cubic SrTiO₃ (space group Pm3̄m), at 6 GPa by PBEsol (remark: doubtful) => hole effective mass (harmonic mean over directions) 1.088 mₑ